## LaYRh2Ge4 (C2/m), neutral Rh vacancy, 32-atom cell, from the pure elements
r²SCAN+SOC results
remark: doubtful: it includes the strain energy of another functional's geometry
formation energy: 2.51 eV